Computed values

Na3TeF (space group Pm-3m, no. 221), biaxially strained by -1.6% in the (001) plane / HSE06 / calculated band gap: 3.20 eV